Simulation summary

At the hybrid DFT (HSE06) level, MgBe₂Zn₂S₅ (R3m, no. 160) (R3m ordering, 10% unlike pairs) shows an energy relative to the R3m ordering with 20% unlike pairs of -3.147 meV/atom.